DFT results

formula, space group, system, theory, result
Cd4Te2SeS, I-42m, (110) surface, r2SCAN+rVV10, semilocal EA 4.76 eV; semilocal ionisation potential IP = E_vac − EV 5.69 eV
Mg32MnRh31Si32, Cm, -, r²SCAN, crystallographic density Dx 5.55 g/cm3; energy relative to competing phases 4 meV per atom; atomisation energy per atom 4.64 eV atom⁻¹; density of states at the Fermi energy 0.37 per eV per atom